bare GaAs(110), surface As atom (bonded to 2 Ga, and to O of the adsorbate; 0.1 Å above the adsorbate-free surface's top heavy atom) beside reacted H2O2 (split into H2O (on Ga) and O (on As and Ga)), coverage 0.74 per nm² by HSE06 ΔSCF on r2SCAN+rVV10 geometries (remark: its lab check passed, but had no case like this; other products may be lower) -> binding energy offset of the arsenic 3d5/2 photoemission peak from the substrate's own peak 0.52 eV
bare In0.5Ga0.5As(110) surface, surface As atom (bonded to Ga, and to O and Ru of the adsorbate; 1.5 Å above the adsorbate-free surface's top heavy atom) beside intact adsorbed RuO4, 0.69 nm⁻² coverage by r2SCAN ΔSCF on r2SCAN+rVV10 geometries (remark: its lab check passed, but had no case like this; the alloy is an ordered stand-in; a bond of the surface opens; less sure, as electrons probably drifted into a level that the hole pulls down) -> binding energy offset of the arsenic 3d5/2 photoemission peak from the substrate's own peak 1.27 eV, core-hole screening contribution to the As 3d5/2 BE shift relative to the substrate signal 0.21 eV
bare AlN(10-10) surface, As atom (bonded to 3 H, and to Al of the surface) of intact adsorbed AsH3, 1.08 nm⁻² coverage by HSE06 ΔSCF on r2SCAN+rVV10 geometries (remark: not checked against measurements; at best metastable, as a reacted form is lower) -> As 3d5/2 BE shift from As with 3 bonded H neighbors in AsH3 vapor -0.42 eV